Simulation summary

We ran Boltzmann equation in r2SCAN, with Y's mass set to 140.9 on wakefieldite (yttrium vanadate) (temperature: 300, mass of: Y, mass: 140.9) and found that its wave-like tunneling fraction of the lattice thermal conductivity at 300 K from the Boltzmann transport equation in r2SCAN with the mass of one element altered is 5 %, its relative weight of four-phonon processes in the scattering of heat-conducting phonons at 300 K after changing the mass of one atomic species (r2SCAN Boltzmann transport) is 6 %, its mean free path Λ_50 at which the normalized cumulative κ_lat reaches 0.5 (r²SCAN BTE, one element's mass modified, T = 300 K) is 36.6 nm, its a-axis lattice thermal conductivity κ_lat at 300 K with mass substitution on one element (r2SCAN, phonon BTE) is 7.60 W/mK, its κ_L along b at 300 K (r2SCAN, phonon BTE, modified mass for one element) is 7.60 W/mK and its c-axis lattice thermal conductivity at 300 K from the Boltzmann transport equation in r2SCAN with the atomic mass of one element altered is 9.71 W/mK.

We ran Boltzmann equation in r2SCAN, with Mg's mass set to 65.4 on spinel MgRh2O4 (temperature: 300, grain: 20, mass of: Mg, mass: 65.4) and found that its wave-like tunneling fraction of the lattice thermal conductivity at 300 K from the Boltzmann transport equation in r2SCAN with the mass of one element altered is 1 %, its relative weight of four-phonon processes in the scattering of heat-conducting phonons at 300 K after changing the mass of one atomic species (r2SCAN Boltzmann transport) is 4 %, its mean free path Λ_50 at which the normalized cumulative κ_lat reaches 0.5 (r²SCAN BTE, one element's mass modified, T = 300 K) is 157.0 nm and its mean LTC at 300 K and 20 nm grain size from BTE calculations with the r2SCAN meta-GGA after changing one element's atomic mass is 9.61 W/mK.

When wolframite-type scandium orthotantalate (temperature: 300, mass of: Sc, mass: 88.9) is calculated with Boltzmann equation in r2SCAN, with Sc's mass set to 88.9, the wave-like tunneling fraction of the lattice thermal conductivity at 300 K from the Boltzmann transport equation in r2SCAN with the mass of one element altered is 4 %, the relative weight of four-phonon processes in the scattering of heat-conducting phonons at 300 K after changing the mass of one atomic species (r2SCAN Boltzmann transport) is 4 %, the mean free path Λ_50 at which the normalized cumulative κ_lat reaches 0.5 (r²SCAN BTE, one element's mass modified, T = 300 K) is 35.5 nm, the a-axis lattice thermal conductivity κ_lat at 300 K with mass substitution on one element (r2SCAN, phonon BTE) is 10.06 W/mK, the κ_L along b at 300 K (r2SCAN, phonon BTE, modified mass for one element) is 7.16 W/mK and the c-axis lattice thermal conductivity at 300 K from the Boltzmann transport equation in r2SCAN with the atomic mass of one element altered is 12.53 W/mK.

When Ca3UO6 (space group P21/c) (temperature: 300, mass of: Ca, mass: 169.0) is calculated with Boltzmann equation in r2SCAN, with Ca's mass set to 169, the wave-like tunneling fraction of the lattice thermal conductivity at 300 K from the Boltzmann transport equation in r2SCAN with the mass of one element altered is 36 %, the relative weight of four-phonon processes in the scattering of heat-conducting phonons at 300 K after changing the mass of one atomic species (r2SCAN Boltzmann transport) is 26 % and the mean free path Λ_50 at which the normalized cumulative κ_lat reaches 0.5 (r²SCAN BTE, one element's mass modified, T = 300 K) is 1.7 nm.